Computed values

| crystal | case | theory | remark | result |
|---|---|---|---|---|
| amorphous mixed oxide of indium, gallium and zinc in the atomic proportions 5:1:6 | metal atom (of those within 4 Å) whose 1s level changes most at an O vacancy (charge +2) | HSE06 ΔSCF on r2SCAN geometries | not checked against measurements; a learned potential made the glass; some sites aren't minima in HSE06; some sites include a lasting rearrangement of the glass | In 3d ΔBE spread (1σ over the 14 selected sites that are In) 0.26 eV |
| amorphous In2O3 | metal atom (of those within 4 Å) whose 1s level changes most at interstitial H (charge +1) | LAK ΔSCF on r2SCAN geometries | not checked against measurements; a learned potential made the glass; some sites aren't minima in HSE06; some sites include a lasting rearrangement of the glass | In 3d ΔBE spread (1σ over the 29 selected sites that are In) 0.24 eV |
| amorphous In-Ga-Zn oxide (In:Ga:Zn = 5:1:3) | nearest metal to an H on metal at interstitial H (charge -1) | LAK ΔSCF on r2SCAN geometries | not checked against measurements; a learned potential made the glass; some sites include a lasting rearrangement of the glass; most sites probably have a lower form | In 3d ΔBE spread (1σ over the 13 selected sites that are In) 0.21 eV; Zn 2p ΔBE spread (1σ over the 11 selected sites that are Zn) 0.17 eV |
| amorphous mixed oxide of indium, gallium and zinc in the atomic proportions 2:3:1 | nearest metal to an H on metal at interstitial H (charge -1) | HSE06 ΔSCF on r2SCAN geometries | not checked against measurements; a learned potential made the glass; some sites aren't minima in HSE06; some sites include a lasting rearrangement of the glass; most sites probably have a lower form | In 3d ΔBE spread (1σ over the 11 selected sites that are In) 0.35 eV |